Computed values

Q: What does harmonic transition-state theory on rev-vdW-DF2 give for the reaction Ta(N(CH3)2)5* + H* → Ta(N(CH3)2)4* + HN(CH3)2* on N-terminated ε-TaN(10-11) (remark: this method missed its lab check on barriers; the barrier may be far too high, as the path may not begin at the reactant's lowest pose; only an estimate, as no saddle converged)?
A: The log10 of the forward rate coefficient in s⁻¹ per surface site at 200 °C, for unit coverages of the reactants is -4.4, the log10 of the forward rate coefficient in s⁻¹ per surface site at 300 °C, for unit coverages of the reactants is -1.1, the log10 of the forward rate coefficient in s⁻¹ per surface site at 400 °C, for unit coverages of the reactants is 1.1 and the log10 of the reverse rate constant in s⁻¹ at 300 °C, per site at unit coverages is -14.8.